Calculated properties

RbNp(SO4)2 in P21/c
functional: r2SCAN+U
S 3p orbital occupancy per atom: 1.2
centre of gravity of the occupied S 3p states with respect to the top of the valence band: -8.31 eV
O 2p orbital occupancy per atom: 4.8
centre of gravity of the occupied O 2p states with respect to the top of the valence band: -5.04 eV

tetragonal Co$_2$Pt in No. 139
functional: r²SCAN
magnetic moment per atom: 1.40 μB per atom

tetragonal Ga$_2$IrRuSr in No. 119
functional: r²SCAN
V/N: 19.2 Å^3/atom

cubic MgMnO$_2$ in No. 227
functional: r2SCAN+U
largest sphere-integrated spin magnetic moment: 4.24 Bohr magnetons
energy difference E$_{non}$-AM − E$_{AM}$ between the most stable non-altermagnetic and altermagnetic orders: -2.5 meV per magnetic atom

alpha-lead orthovanadate in No. 5
functional: r²SCAN
mean net atomic charge of Pb from Bader analysis: 1.48 e
mean net atomic charge of V from Bader analysis: 2.23 e
mean net atomic charge of O from Bader analysis: -1.11 e

tetragonal MgCuO2 in I41/amd
functional: r²SCAN
n-type DOS effective mass: 4.1 mₑ
N$_c$ at 300 K: 2.1e+20 cm⁻³
spacing of the two lowest conduction bands in the spin channel of the CBM: 0.00 eV
m$_h$*: 4.2 mₑ
density-of-states mass m$_d$* for holes: 7.6 mₑ
effective density of states for holes at T = 300 K: 5.3e+20 cm⁻³

monoclinic Cs$_3$LaS$_6$Sm$_2$ in No. 12
functional: HSE06
remark: 4f levels left out
computed bandgap: 3.11 eV

monoclinic Pb$_6$PoSe$_5$ in No. 12
functional: r2SCAN+rVV10
mean net atomic charge of Pb from Bader analysis: 0.89 e
mean net atomic charge of Po from Bader analysis: -0.64 e
mean net atomic charge of Se from Bader analysis: -0.94 e

monoclinic CsI$_4$InRb$_2$ in No. 10
functional: r2SCAN+rVV10
energy separation between the two highest valence bands: 0.75 eV

rhombohedral Fe$_8$MnNb$_3$ in No. 160
functional: r²SCAN
heat of formation: -0.05 eV atom⁻¹

tetragonal NiTi$_2$Zn$_2$ in No. 129
functional: r²SCAN
logarithmic volume derivative of the magnetic moment: 1.07
bulk modulus: 129 GPa

In2Ga4Bi in P2/m
functional: r²SCAN
V/N: 23.2 Å^3/atom